Compound; Symmetry; System; Theory; Remark; Result
Ge₇Si₂Sn₃; Cm; -; GGA-PBEsol; -; volume per atom 24.9 Å^3/atom
CuLa₂OP₂; C2/m; -0.5% biaxial strain in the (001) plane; GGA-PBEsol; -; volume per atom 19.3 Å^3/atom
Hf3Zr3FeBi2; P-62m; -; SevenNet-l3i5 (machine-learned potential); -; bulk modulus B_0 112 GPa
AlCo₄Pt₄; I4/mmm; -; LDA; without LO-TO splitting; top zone-centre optical mode 356 1/cm
Fe6GeO8; Fm-3m; at 6 GPa; HSEsol; -; calculated E_g 2.48 eV
methane (CH₄); I4̄3m; at 1 GPa; rVV10; -; calculated E_g 7.85 eV
La₃RuSn; Fmmm; on the lattice of La3RuGa; r²SCAN; -; "average nearest-neighbor distance 2.944 angstrom; average distance from the Sn site to its first coordination shell 2.795 angstrom"
VIr7; P-6m2; -; r2SCAN+rVV10; -; formation energy -0.22 eV per atom
ordered Cd₀.₂Zn₀.₈S₀.₄Se₀.₆; R3m; +2.4% biaxial strain in the (0001) plane, other dimensions held; HSE; -; "average nearest-neighbor distance 2.444 angstrom; distance from zinc to the closest atom in its first coordination shell 2.361 angstrom; distance from zinc to the furthest atom in its first coordination sphere 2.510 angstrom"
Fe₃HfSb₂Ti; R3m; -; LDA; doubtful: it includes the strain energy of another functional's geometry; formation energy -0.49 eV per atom
CsNa2Bi; Pmmn; on the lattice of RbNa2Bi; GGA-PBEsol; -; "VRH shear modulus G 5.71 GPa; VRH Young's modulus 15.04 GPa; Poisson's ratio from the Hill-averaged bulk and shear moduli 0.317; polycrystalline longitudinal sound velocity 2.224 km s⁻¹; v_t (polycrystal) 1.153 km s⁻¹; Debye temperature derived from elastic moduli 114.8 K"
ZnAl4As4Se; R3m; -; MACE-MPA-0 (machine-learned potential); without LO-TO splitting; top zone-centre optical mode 350 1/cm
ZnPb4S2Se3; I-4m2; -; GGA-PBEsol; doubtful: the gap is so narrow that the bands may be crossed or inverted; calculated E_g 0.10 eV
C₃₀H₁₈; C2/c; at 8 GPa; non-SCC DFTB+LJ (tight binding); -; calculated minimum direct energy gap 1.485 eV
Na₂Sb₂Th; P3̄m1; -; HSE; -; volume per atom 31.5 Å^3/atom
SnMo2S2Se4; P3m1; -; OFR2; -; density of states within about 0.2 eV of the Fermi energy 0.283 states/eV per atom
S₄Se₂SnTa₂; P3m1; -; r2SCAN+D3(BJ); -; density of states within about 0.2 eV of the Fermi energy 0.640 states/eV per atom
ordered Sn₀.₁₂₅Ge₀.₁₂₅Si₀.₇₅; C2; C2 order; r²SCAN; -; volume per atom 22.0 Å^3/atom
OSc₃; P6₃22; -; r²SCAN; -; volume per atom 18.0 Å^3/atom
Ca₆HfS₈; Fm3̄m; +1.5% uniaxial strain along [111]; r²SCAN; -; volume per atom 24.3 Å^3/atom
Zr5S4; I4/m; +1.5% biaxial strain in the (001) plane; SevenNet-l3i5 (machine-learned potential); -; volume per atom 21.6 Å^3/atom
Al₅Ru₂Ta; I4/mmm; at 6 GPa; optB86b-vdW; -; volume per atom 14.4 Å^3/atom
ordered Zr₀.₅Ti₀.₅N; C2; -1.5% biaxial strain in the (010) plane; LDA; -; density of states within about 0.4 eV of the Fermi energy 0.393 states/eV per atom
Hg4Zn2S3Te3; P3m1; -; PET-OMat-S+D3(BJ) (machine-learned potential); -; volume per atom 28.1 Å^3/atom